Simulation summary

Zn segregated to the coincidence interface between Rh(111) and TiN(001), one impurity atom per 1.00 nm², near-coincidence match of 16:11 surface cells, in-plane rotation 4.3°, misfit accommodated by straining TiN 2.4% and -0.8% by DFT-r2SCAN (remark: not checked against measurements; an idealized interface, with no sites tried inside the TiN; the host has moments that may be an artifact) → solute segregation energy to the free TiN fracture surface relative to a substitutional site in bulk Rh (negative if bound) 1.83 eV